La4BiSb2Se (space group P2/m) by r2SCAN+rVV10 -> second-order elastic constant C11 103 GPa, second-order elastic constant C12 31.4 GPa, second-order elastic constant C13 45.6 GPa, second-order elastic constant C22 103 GPa, second-order elastic constant C23 45.6 GPa, second-order elastic constant C33 87.7 GPa
CsSbTeO6 (space group P312) by r2SCAN -> magnitude of CQ(Sb) 59.3 MHz, highest-frequency Sb NQR line 17.8 MHz, Vzz at the Te nucleus 3.23 ×10²¹ V/m², ηQ(Te) 0.00, Vzz at the O nucleus 11.0 ×10²¹ V/m², ηQ(O) 0.84
Hf3Zr3IrBi2 (space group P-62m) by r2SCAN -> imaginary part of the dielectric constant due to interband transitions at 3 eV 12, imaginary part of the dielectric constant due to interband transitions at 5 eV 12
Bi5S8 (space group F-43m) by r2SCAN+rVV10 -> mean net atomic charge of Bi from Bader analysis 1.37 e, mean net atomic charge of S from Bader analysis -0.86 e
NiInHfS3 (space group P-1) by HSE06 -> calculated electronic band gap 1.1 eV
Ti2OF5 (space group P3221) by r2SCAN+U -> saturation magnetisation μ_0M_s 0.10 T
Cs2KRhF6 (space group Fm-3m) by r2SCAN -> energy separation ΔE to the next valence band 0.00 eV
Ti2Te (space group C2/m) by r2SCAN -> avg. Bader vol. (Ti) 15.0 Å^3, avg. Bader vol. (Te) 32.0 Å^3
CaCu2P2 (space group P4/nmm) by r2SCAN -> avg. Bader vol. (Ca) 12.8 Å^3, avg. Bader vol. (Cu) 12.9 Å^3, avg. Bader vol. (P) 19.9 Å^3
CoPdTeO6 (space group P-31c) by r2SCAN+U -> me* 2.70 mₑ
BiCo(PO4)2 (space group P-3m1) by HSE06 -> maximum magnitude of the atomic-sphere moment μ(Co) 3.18 μB
ordered Ta0.5Nb2.5W2 (space group P4/mmm) by r2SCAN -> per-atom electron population of the occupied Ta(5d) states 3.9, occupied Ta 5d band centre relative to EF -1.66 eV, per-atom electron population of the occupied Nb(4d) states 4.3, occupied Nb 4d band centre relative to EF -2.03 eV, per-atom electron population of the occupied W(5d) states 4.9, occupied W 5d band centre relative to EF -1.97 eV
VNi6Sn (space group P4/mmm) by r2SCAN -> ΔEf -0.2 eV atom⁻¹
Sc4TiAu5 (space group P4/mmm) by r2SCAN -> avg. Bader vol. (Sc) 10.9 Å^3, avg. Bader vol. (Ti) 11.5 Å^3, avg. Bader vol. (Au) 26.9 Å^3
CaAlPaO5 (space group C2/c) by r2SCAN -> calculated electronic band gap 3.8 eV
Sr2CoGaO5 (space group Cmc21) by r2SCAN+U -> avg. Bader vol. (Sr) 15.5 Å^3, avg. Bader vol. (Co) 8.7 Å^3, avg. Bader vol. (Ga) 8.5 Å^3, avg. Bader vol. (O) 13.7 Å^3